Simulation summary

a-SiO2 with an OH site density of 4.1 sites/nm², reaction O-H* + Mo(NtBu)2(NMe2)2 → O-Mo(NtBu)2(NMe2)* + HNMe2 (Mo(NtBu)2(NMe2)2 = bis(tert-butylimido)bis(dimethylamido)molybdenum) at a full inhibitor layer of acetic acid (bound by AcOH + OH* → C2H3O2* + H2O; 3.4 per nm²), less one molecule per cell,, 1.45 nm² slab cell, gas phase at 10 Pa; transition-state theory on optB88-vdW//r2SCAN+rVV10 (remark: not checked against measurements; an unconfirmed saddle; one patch of a glass that a learned potential made; the slab has a lower form; with estimated vibrations); Arrhenius activation energy of the reaction from the adsorbed state at 250 °C: 0.02 eV; log10 of the forward rate constant from the adsorbed state (s⁻¹) at 250 °C: 12.3; log10 of the rate constant of the reverse reaction in s⁻¹ at 250 °C: 11.0; log10 of the reaction probability at 250 °C: 0.0
amorphous Si3N4 with 4.3×10¹⁴ cm⁻² NH2 and 4.3×10¹⁴ cm⁻² NH, reaction [C2H4S2]H* + MoO2Cl2 → [C2H4S2]MoO2Cl* + HCl at a full inhibitor layer of 1,2-ethanedithiol (bound by ethanedithiol + NH2* → C2H5S2* + NH3; 3.4 per nm²), 1.16 nm² slab cell, gas phase at 10 Pa; transition-state theory on r2SCAN+rVV10 (remark: not checked against measurements; its edge-sharing tetrahedra may be unusually reactive; one patch of a glass that a learned potential made; the reference layer relaxed to a lower form; the slab has a lower form; with estimated vibrations); Arrhenius activation energy of the reaction from the adsorbed state at 400 °C: 0.89 eV; log10 A (s⁻¹), reaction from the adsorbed state, 400 °C: 13.2; log10 of the forward rate constant from the adsorbed state (s⁻¹) at 400 °C: 6.6; log10 of the rate constant of the reverse reaction in s⁻¹ at 400 °C: 8.5; log10 of the reaction probability at 400 °C: -6.5